Relaxed structures from a DFT study of the Ga vacancy at the Sb core of the 90° Shockley partial in GaSb (F-43m)

They can include metastable forms and reference structures, such as a clean host or a free molecule. Learned potentials proposed many of the starting structures, and made any amorphous part.

The defect in the dipole's cell (Ga287Sb288, charge -3), relaxed in r2SCAN:
575
Lattice="21.2393 -21.3152 0.0118 23.7565 21.3152 -0.032 0 0 17.3492" pbc="T T T"
Sb 22.112 -18.21 0.015
Ga 24.586 -17.313 0.011
Sb 24.484 -14.656 0.007
Sb 16.973 -14.635 0.012
Ga 19.477 -13.75 0.01
Ga 26.95 -13.721 0
Sb 11.885 -11.085 0.015
Sb 19.443 -11.085 0.008
Sb 26.917 -11.082 -0.003
Ga 21.95 -10.205 0.003
Sb 21.983 -7.545 0.004
Ga 24.49 -6.654 0
Ga 31.916 -6.695 0.013
Ga 9.301 -6.619 0.016
Ga 16.983 -6.639 -0.002
Sb 31.976 -4.066 0.027
Sb 39.172 -4.079 0.004
Sb 9.207 -3.954 0.018
Sb 24.608 -3.996 -0.004
Ga 4.139 -3.104 0.019
Ga 19.658 -3.103 -0.001
Ga 27.12 -3.096 -0.005
Sb 20.017 -0.457 -0.001
Ga 1.216 0.445 0.041
Ga 30.215 0.369 0.006
Sb 22.872 3.101 -0.003
Sb 38.333 3.085 0.03
Sb 15.523 3.237 -0.002
Ga 25.407 3.996 0.001
Ga 40.822 4.013 -0.012
Ga 18.003 4.058 0.001
Sb 33.116 6.59 0.02
Sb 18.071 6.692 0.006
Sb 25.518 6.657 -0.002
Ga 28.049 7.527 0.007
Ga 35.633 7.533 0.001
Ga 20.558 7.566 -0.002
Sb 13.124 10.189 -0.017
Sb 20.575 10.213 0.003
Sb 28.072 10.198 -0.001
Ga 15.604 11.072 0.029
Ga 23.064 11.108 -0.006
Ga 30.589 11.091 0.011
Sb 23.017 13.764 -0.006
Sb 30.554 13.763 -0.006
Ga 18.033 14.599 -0.006
Ga 25.511 14.653 -0.01
Sb 25.4 17.311 -0.015
Ga 20.371 18.189 -0.008
Sb 3.763 -0.448 0.102
Ga 8.597 0.431 0.077
Sb 15.562 13.707 0.08
Ga 34.425 -3.046 0.177
Ga 33.194 3.89 0.157
Ga 14.951 0.678 0.34
Sb 34.641 -0.471 0.955
Ga 12.661 0.666 1.337
Sb 37.489 -0.607 1.946
Sb 13.226 -3.856 2.001
Sb 11.882 3.158 2.021
Sb 30.628 -11.094 2.142
Ga 13.172 -6.545 2.093
Ga 15.857 -3.041 2.14
Sb 31.426 -0.583 2.124
Sb 23.742 -0.444 2.149
Ga 26.303 0.443 2.09
Ga 42.482 0.464 2.149
Sb 26.675 3.091 2.149
Ga 7.028 4.056 2.12
Ga 14.293 4.152 2.132
Ga 9.417 7.597 2.094
Sb 18.371 -18.194 2.18
Ga 20.858 -17.301 2.184
Sb 20.744 -14.646 2.177
Sb 28.19 -14.621 2.152
Ga 15.672 -13.758 2.179
Ga 23.235 -13.762 2.173
Sb 15.667 -11.077 2.17
Sb 23.194 -11.107 2.169
Ga 33.127 -10.269 2.16
Ga 10.626 -10.162 2.192
Ga 18.183 -10.188 2.179
Ga 25.682 -10.21 2.169
Sb 33.11 -7.651 2.167
Sb 25.706 -7.564 2.167
Sb 10.634 -7.462 2.179
Sb 18.219 -7.519 2.185
Ga 28.198 -6.686 2.157
Ga 20.745 -6.648 2.176
Sb 5.45 -3.969 2.196
Sb 20.87 -3.987 2.182
Sb 28.286 -4.046 2.154
Ga 37.933 -3.209 2.173
Ga 23.399 -3.091 2.165
Ga 30.749 -3.121 2.159
Ga 7.957 -3.02 2.231
Sb 16.416 -0.427 2.242
Ga 18.911 0.448 2.201
Sb 34.441 2.782 2.227
Sb 4.592 3.101 2.169
Sb 19.158 3.104 2.172
Ga 29.272 3.924 2.155
Ga 36.856 3.932 2.157
Ga 21.66 3.997 2.168
Sb 29.324 6.613 2.162
Sb 36.925 6.625 2.154
Sb 21.773 6.655 2.166
Sb 14.355 6.761 2.168
Ga 31.871 7.488 2.203
Ga 16.85 7.572 2.174
Ga 24.277 7.554 2.165
Sb 16.851 10.204 2.189
Sb 24.31 10.216 2.165
Sb 31.876 10.19 2.176
Ga 19.328 11.098 2.171
Ga 26.818 11.107 2.164
Sb 19.278 13.742 2.172
Sb 26.786 13.773 2.161
Ga 21.751 14.643 2.163
Ga 29.294 14.68 2.166
Sb 21.634 17.295 2.156
Ga 24.104 18.194 2.15
Sb 23.754 20.853 2.162
Ga 35.564 -6.731 2.276
Ga 5.077 0.456 2.252
Sb 35.482 -4.107 2.362
Sb 7.67 -0.356 2.415
Sb 12.67 -0.376 3.87
Ga 29.995 0.358 4.144
Ga 12.077 -2.971 4.225
Ga 38.607 0.447 4.171
Ga 10.675 4.112 4.22
Sb 10.659 6.74 4.247
Sb 16.969 -14.651 4.34
Sb 24.478 -14.657 4.342
Ga 19.474 -13.763 4.345
Ga 26.956 -13.766 4.335
Sb 19.446 -11.099 4.34
Sb 26.907 -11.121 4.333
Ga 14.393 -10.153 4.329
Ga 21.952 -10.215 4.339
Ga 29.389 -10.243 4.318
Sb 21.989 -7.555 4.337
Sb 29.386 -7.616 4.326
Sb 14.41 -7.458 4.303
Ga 31.883 -6.815 4.333
Ga 24.492 -6.655 4.333
Sb 31.877 -4.212 4.3
Sb 39.181 -4.053 4.347
Sb 24.614 -4.001 4.329
Ga 19.623 -3.081 4.347
Ga 27.122 -3.104 4.315
Sb 27.453 -0.462 4.273
Sb 41.198 -0.453 4.263
Ga 1.234 0.454 4.331
Sb 30.52 3 4.327
Sb 15.442 3.103 4.275
Sb 22.888 3.102 4.331
Sb 38.298 3.108 4.285
Sb 8.207 3.229 4.323
Ga 33.184 3.793 4.335
Ga 17.93 3.988 4.334
Ga 25.426 3.991 4.315
Ga 40.811 3.997 4.309
Sb 18.04 6.643 4.34
Sb 25.533 6.66 4.325
Ga 20.532 7.534 4.332
Ga 28.065 7.541 4.319
Ga 35.632 7.51 4.324
Ga 13.131 7.609 4.335
Sb 13.119 10.229 4.339
Sb 20.561 10.187 4.332
Sb 28.098 10.221 4.325
Ga 23.049 11.092 4.333
Ga 30.621 11.137 4.333
Sb 23.005 13.749 4.33
Sb 30.62 13.83 4.327
Ga 18.035 14.619 4.345
Ga 25.496 14.639 4.326
Sb 25.376 17.296 4.32
Ga 20.376 18.211 4.316
Sb 22.12 -18.205 4.351
Ga 24.595 -17.307 4.351
Sb 11.884 -11.102 4.355
Ga 16.956 -6.602 4.352
Ga 9.386 -6.497 4.357
Sb 17.046 -3.929 4.362
Sb 9.409 -3.786 4.359
Ga 4.105 -3.118 4.352
Sb 3.747 -0.458 4.352
Sb 19.997 -0.436 4.423
Ga 15.156 0.432 4.39
Ga 22.553 0.45 4.355
Sb 33.124 6.53 4.376
Ga 15.615 11.061 4.363
Sb 15.582 13.687 4.395
Ga 34.244 -3.126 4.545
Ga 8.787 0.661 4.69
Sb 33.694 -0.521 4.896
Ga 11.071 0.654 5.693
Sb 31.166 -0.69 6.276
Sb 37.632 -0.49 6.432
Ga 42.476 0.452 6.424
Sb 11.822 3.142 6.368
Ga 29.231 3.96 6.449
Ga 9.429 7.58 6.438
Sb 18.349 -18.205 6.512
Ga 20.844 -17.313 6.518
Sb 20.737 -14.653 6.517
Sb 28.189 -14.612 6.519
Ga 15.692 -13.752 6.506
Ga 23.231 -13.769 6.515
Sb 15.671 -11.076 6.493
Sb 23.189 -11.112 6.511
Sb 30.633 -11.1 6.483
Ga 10.624 -10.168 6.52
Ga 18.19 -10.198 6.506
Ga 25.678 -10.219 6.5
Ga 33.12 -10.238 6.519
Sb 25.697 -7.572 6.504
Sb 33.109 -7.617 6.525
Sb 10.632 -7.469 6.523
Sb 18.228 -7.534 6.502
Ga 20.752 -6.656 6.504
Ga 28.19 -6.706 6.495
Ga 13.166 -6.549 6.492
Sb 28.256 -4.068 6.497
Sb 5.422 -4.004 6.51
Sb 20.88 -3.998 6.5
Sb 13.214 -3.857 6.482
Ga 30.752 -3.281 6.465
Ga 23.41 -3.1 6.497
Ga 37.937 -3.148 6.503
Ga 7.916 -3.048 6.506
Sb 23.78 -0.456 6.504
Ga 26.305 0.458 6.459
Sb 4.592 3.114 6.51
Sb 19.135 3.094 6.506
Sb 26.657 3.105 6.489
Ga 14.309 4.009 6.461
Ga 21.652 3.985 6.494
Ga 37.026 3.957 6.509
Ga 7.039 4.068 6.519
Sb 21.767 6.647 6.5
Sb 29.31 6.637 6.491
Sb 36.945 6.638 6.493
Sb 14.334 6.658 6.481
Ga 16.82 7.537 6.508
Ga 24.276 7.539 6.492
Ga 31.853 7.511 6.502
Sb 16.839 10.178 6.527
Sb 24.306 10.201 6.497
Sb 31.869 10.205 6.504
Ga 19.324 11.068 6.501
Ga 26.815 11.086 6.493
Sb 19.286 13.713 6.496
Sb 26.774 13.752 6.492
Ga 21.752 14.646 6.496
Ga 29.278 14.65 6.489
Sb 21.637 17.303 6.486
Ga 24.11 18.204 6.489
Sb 23.789 20.868 6.471
Ga 35.589 -6.758 6.574
Sb 35.53 -4.134 6.614
Ga 15.809 -3.001 6.554
Sb 7.33 -0.432 6.612
Ga 4.848 0.45 6.559
Ga 18.682 0.453 6.58
Sb 34.527 3.006 6.613
Sb 16.076 -0.342 6.737
Ga 35.131 0.371 6.899
Sb 11.069 -0.408 8.203
Ga 30.153 0.422 8.525
Sb 14.441 -7.517 8.638
Sb 39.186 -4.093 8.65
Ga 11.705 -3.002 8.551
Sb 27.558 -0.458 8.594
Sb 41.367 -0.467 8.634
Ga 38.872 0.422 8.556
Ga 22.543 0.451 8.647
Sb 30.493 3.071 8.627
Ga 10.688 4.091 8.556
Sb 10.651 6.717 8.604
Ga 13.136 7.562 8.646
Sb 22.114 -18.209 8.688
Ga 24.588 -17.311 8.686
Sb 24.487 -14.653 8.682
Sb 16.967 -14.643 8.683
Ga 19.474 -13.755 8.687
Ga 26.954 -13.718 8.676
Sb 11.88 -11.105 8.692
Sb 19.44 -11.09 8.683
Sb 26.921 -11.077 8.672
Ga 14.401 -10.198 8.666
Ga 21.949 -10.207 8.679
Ga 29.414 -10.203 8.651
Sb 29.429 -7.561 8.665
Sb 21.983 -7.546 8.68
Ga 24.492 -6.654 8.675
Ga 31.924 -6.696 8.69
Ga 9.299 -6.62 8.691
Ga 16.979 -6.645 8.673
Sb 31.969 -4.052 8.686
Sb 9.206 -3.955 8.693
Sb 17.103 -3.983 8.667
Sb 24.613 -3.994 8.674
Ga 4.137 -3.104 8.693
Ga 19.656 -3.105 8.672
Ga 27.128 -3.098 8.662
Sb 20.021 -0.459 8.671
Ga 1.219 0.446 8.714
Sb 8.27 3.11 8.657
Sb 22.875 3.1 8.666
Sb 38.34 3.056 8.675
Sb 15.524 3.236 8.672
Ga 33.104 3.884 8.711
Ga 25.411 3.994 8.657
Ga 40.831 4.008 8.667
Ga 18.004 4.06 8.674
Sb 33.103 6.586 8.686
Sb 18.071 6.693 8.677
Sb 25.518 6.656 8.666
Ga 28.049 7.524 8.663
Ga 35.631 7.507 8.661
Ga 20.559 7.567 8.67
Sb 13.126 10.187 8.654
Sb 20.575 10.214 8.674
Sb 28.072 10.195 8.668
Ga 15.608 11.064 8.696
Ga 23.064 11.107 8.666
Ga 30.59 11.084 8.675
Sb 15.572 13.698 8.734
Sb 23.017 13.764 8.665
Sb 30.554 13.759 8.666
Ga 18.045 14.585 8.661
Ga 25.511 14.651 8.663
Sb 25.399 17.31 8.657
Ga 20.383 18.183 8.66
Sb 3.764 -0.448 8.777
Ga 8.596 0.431 8.752
Ga 34.472 -3.255 8.861
Ga 14.951 0.678 9.014
Sb 34.989 -0.681 9.378
Ga 12.661 0.666 10.011
Sb 37.619 -0.655 10.623
Sb 13.224 -3.858 10.675
Sb 11.883 3.158 10.695
Sb 28.191 -14.622 10.826
Ga 23.239 -13.758 10.847
Sb 15.647 -11.111 10.845
Sb 23.2 -11.101 10.844
Sb 30.629 -11.096 10.816
Ga 33.13 -10.281 10.833
Ga 25.69 -10.202 10.844
Sb 33.115 -7.66 10.841
Sb 25.716 -7.551 10.842
Ga 28.213 -6.67 10.833
Ga 13.169 -6.548 10.767
Sb 28.305 -4.016 10.834
Ga 23.394 -3.095 10.84
Ga 15.855 -3.042 10.814
Sb 31.104 -0.503 10.797
Sb 23.733 -0.445 10.825
Ga 26.289 0.451 10.763
Ga 42.489 0.463 10.827
Sb 4.593 3.1 10.844
Sb 19.161 3.105 10.845
Sb 26.656 3.098 10.825
Ga 36.926 3.837 10.844
Ga 29.238 3.946 10.831
Ga 21.664 3.997 10.841
Ga 7.029 4.055 10.795
Ga 14.294 4.151 10.805
Sb 29.309 6.626 10.835
Sb 36.881 6.556 10.831
Sb 21.774 6.655 10.84
Sb 14.357 6.76 10.841
Ga 9.419 7.593 10.769
Ga 16.852 7.571 10.848
Ga 24.279 7.552 10.837
Sb 24.309 10.215 10.838
Sb 31.871 10.191 10.848
Ga 19.331 11.094 10.845
Ga 26.819 11.101 10.837
Sb 19.282 13.739 10.847
Sb 26.786 13.769 10.835
Ga 21.756 14.638 10.837
Ga 29.292 14.678 10.838
Sb 21.638 17.29 10.83
Ga 24.107 18.191 10.825
Sb 23.759 20.851 10.838
Sb 18.38 -18.196 10.857
Ga 20.867 -17.299 10.859
Sb 20.747 -14.644 10.852
Ga 15.649 -13.805 10.854
Ga 10.624 -10.169 10.865
Ga 18.169 -10.211 10.854
Sb 10.632 -7.467 10.853
Sb 18.208 -7.536 10.86
Ga 20.736 -6.658 10.85
Sb 5.448 -3.971 10.869
Sb 20.863 -3.994 10.856
Ga 37.997 -3.27 10.851
Ga 30.806 -3.159 10.86
Ga 7.955 -3.02 10.905
Sb 16.417 -0.428 10.914
Ga 18.912 0.448 10.873
Ga 5.077 0.456 10.927
Ga 31.856 7.49 10.872
Sb 16.853 10.202 10.862
Ga 35.589 -6.805 10.955
Sb 34.283 2.997 10.961
Sb 35.551 -4.182 11.057
Sb 7.67 -0.356 11.09
Ga 33.555 0.419 11.305
Sb 12.671 -0.376 12.543
Ga 12.076 -2.97 12.898
Sb 41.208 -0.464 12.941
Ga 29.891 0.427 12.934
Ga 38.617 0.433 12.928
Sb 15.443 3.103 12.949
Ga 10.675 4.109 12.895
Sb 10.659 6.737 12.922
Sb 22.124 -18.206 13.026
Ga 24.598 -17.307 13.025
Sb 16.963 -14.658 13.02
Sb 24.48 -14.657 13.016
Ga 19.472 -13.767 13.019
Ga 26.958 -13.766 13.009
Sb 11.88 -11.112 13.027
Sb 19.443 -11.103 13.015
Sb 26.907 -11.121 13.008
Ga 14.389 -10.162 13.004
Ga 21.951 -10.217 13.012
Ga 29.39 -10.247 12.992
Sb 21.987 -7.557 13.011
Sb 29.382 -7.618 13.003
Sb 14.407 -7.465 12.976
Ga 31.884 -6.841 13.009
Ga 24.491 -6.656 13.008
Ga 16.953 -6.607 13.026
Ga 9.385 -6.497 13.029
Sb 31.879 -4.229 13.011
Sb 24.61 -4.001 13.003
Sb 17.042 -3.933 13.035
Sb 9.408 -3.785 13.032
Ga 4.105 -3.12 13.026
Ga 19.618 -3.083 13.02
Ga 27.119 -3.109 13.002
Sb 3.747 -0.459 13.028
Sb 27.391 -0.455 12.978
Ga 1.234 0.453 13.01
Ga 22.548 0.451 13.034
Sb 30.455 3.048 13.037
Sb 22.887 3.103 13.009
Sb 38.309 3.086 13.004
Sb 8.207 3.228 12.998
Ga 17.932 3.989 13.008
Ga 25.424 3.994 13.004
Ga 40.827 3.993 12.985
Sb 18.041 6.644 13.015
Sb 25.53 6.662 13.003
Ga 20.533 7.534 13.008
Ga 28.062 7.54 13.009
Ga 35.63 7.496 13.014
Ga 13.133 7.603 13.008
Sb 13.122 10.222 13.014
Sb 20.56 10.187 13.01
Sb 28.096 10.22 13.003
Ga 15.62 11.045 13.044
Ga 23.05 11.09 13.009
Ga 30.617 11.139 13.008
Sb 23.005 13.747 13.008
Sb 30.618 13.831 12.999
Ga 18.045 14.605 13.028
Ga 25.497 14.636 13.001
Sb 25.376 17.293 12.996
Ga 20.393 18.201 12.999
Sb 39.2 -4.066 13.053
Sb 19.993 -0.437 13.096
Ga 15.157 0.432 13.063
Sb 33.096 6.58 13.076
Sb 15.594 13.668 13.092
Ga 34.289 -3.278 13.229
Ga 33.087 3.876 13.161
Ga 8.787 0.66 13.365
Sb 33.8 -0.687 13.767
Ga 11.072 0.653 14.366
Sb 31.153 -0.676 14.967
Sb 11.823 3.142 15.043
Ga 42.469 0.45 15.117
Ga 14.309 4.008 15.135
Ga 9.429 7.577 15.111
Sb 23.784 20.866 15.147
Sb 18.353 -18.205 15.193
Ga 20.847 -17.313 15.191
Sb 20.738 -14.654 15.191
Sb 28.188 -14.614 15.194
Ga 15.69 -13.753 15.188
Ga 23.231 -13.77 15.187
Sb 15.67 -11.077 15.168
Sb 23.188 -11.112 15.185
Sb 30.632 -11.104 15.158
Ga 10.624 -10.164 15.194
Ga 18.19 -10.199 15.182
Ga 25.678 -10.219 15.175
Ga 33.12 -10.246 15.192
Sb 25.696 -7.571 15.178
Sb 33.108 -7.627 15.204
Sb 10.632 -7.467 15.194
Sb 18.227 -7.535 15.175
Ga 20.751 -6.657 15.178
Ga 28.19 -6.706 15.175
Ga 13.166 -6.548 15.165
Sb 28.256 -4.066 15.177
Sb 5.423 -4.005 15.184
Sb 20.875 -3.999 15.172
Sb 13.214 -3.856 15.155
Ga 30.753 -3.282 15.176
Ga 37.93 -3.155 15.199
Ga 23.404 -3.101 15.174
Ga 7.917 -3.048 15.181
Ga 15.809 -3.001 15.228
Sb 23.764 -0.455 15.188
Sb 37.602 -0.501 15.158
Ga 4.848 0.449 15.234
Ga 26.284 0.463 15.184
Sb 4.593 3.112 15.185
Sb 19.134 3.094 15.181
Sb 26.65 3.108 15.184
Ga 21.651 3.985 15.173
Ga 29.224 3.962 15.212
Ga 37.016 3.959 15.212
Ga 7.04 4.067 15.194
Sb 21.766 6.647 15.176
Sb 29.305 6.64 15.187
Sb 36.942 6.64 15.182
Sb 14.334 6.657 15.158
Ga 16.821 7.534 15.186
Ga 24.275 7.539 15.173
Ga 31.84 7.535 15.223
Sb 16.84 10.176 15.212
Sb 24.305 10.202 15.175
Sb 31.864 10.222 15.185
Ga 19.324 11.068 15.181
Ga 26.814 11.087 15.173
Sb 19.286 13.713 15.186
Sb 26.774 13.752 15.168
Ga 21.753 14.645 15.175
Ga 29.279 14.65 15.165
Sb 21.64 17.302 15.174
Ga 24.113 18.202 15.167
Ga 35.586 -6.765 15.262
Sb 7.33 -0.432 15.287
Ga 18.68 0.453 15.255
Sb 34.514 3.012 15.32
Sb 35.528 -4.143 15.364
Sb 16.074 -0.342 15.411
Ga 35.144 0.395 15.79
Sb 11.07 -0.408 16.877
Ga 11.707 -3.001 17.226
Ga 10.688 4.091 17.231
Ga 14.406 -10.185 17.34
Ga 29.409 -10.208 17.325
Sb 29.425 -7.57 17.341
Sb 14.445 -7.507 17.311
Sb 17.105 -3.979 17.341
Sb 27.585 -0.465 17.277
Sb 41.337 -0.463 17.315
Ga 38.836 0.438 17.285
Ga 22.536 0.453 17.332
Sb 30.557 3.039 17.33
Sb 8.27 3.11 17.332
Sb 10.65 6.717 17.28
Ga 13.135 7.564 17.322
